Calculated properties

## Zn_3 cluster on the clean InP(110) surface, lowest form found, unreacted with the surface
DFT-PBEsol results
remark: the same calculation in r2SCAN+rVV10 missed its lab check; may include a change of the surface itself
ΔE per atom relative to bulk metal: 0.46 eV
per-atom atomisation energy of the adsorbed cluster into gas-phase atoms, leaving the clean slab: 1.12 eV

## Re_4 cluster on monolayer WS2, lowest form found, unreacted with the surface
rev-vdW-DF2 results
remark: the same calculation in r2SCAN+rVV10 missed its lab check; rests on an intact structure that is metastable against reacting with the surface
ΔE per atom relative to bulk metal: 3.67 eV
per-atom atomisation energy of the adsorbed cluster into gas-phase atoms, leaving the clean slab: 4.41 eV
reaction energy for dissociation into adsorbed fragments of 2 and 2 atoms: 5.01 eV